DFT results

| compound | symmetry | case | theory | remark | substitution energy [eV] |
|---|---|---|---|---|---|
| Pb<sub>8</sub>Sn<sub>2</sub>S<sub>5</sub>Se<sub>5</sub> | P-1, no. 2 | In<sub>Sn</sub> defect, 1/4 substitution | PET-OMat-S (machine-learned potential) | - | 0.17 |
| CaTi<sub>2</sub>O<sub>4</sub> | Cmcm, no. 63 | Sc<sub>Ca</sub> defect, 1/6 substitution | MACE-MPA-0 (machine-learned potential) | - | 0.31 |
| K2NbCl6 | P4/mnc | I substituting for Cl (1-fold site), 1 in 24 | AM05 | doubtful: it includes the strain energy of another functional's geometry | 1.02 |
| Au<sub>5</sub>In | P4/mmm, no. 123 | Pb<sub>In</sub> defect, 1/4 substitution | PET-OMat-S (machine-learned potential) | - | 0.57 |
| La2IrIn8 | Cmmm | Hf substituting for La, 1 in 6 | MS0 | doubtful: it includes the strain energy of another functional's geometry | 2.00 |
| Nb<sub>15</sub>Rh | Pm-3m, no. 221 | Sc<sub>Nb</sub> defect (site 4 of 4), 1/30 substitution | PET-MAD-S 1.6 (machine-learned potential) | - | 0.16 |
| Ga8PAs5Sb2 | Pmm2 | Bi substituting for As (site 2 of 3), 1 in 10 | MS1 | doubtful: it includes the strain energy of another functional's geometry | 1.14 |
| Ge<sub>2</sub>Si<sub>13</sub>C | Cm, no. 8 | P<sub>Si</sub> defect (site 13 of 13), 1/39 substitution | PBEsol | - | -0.12 |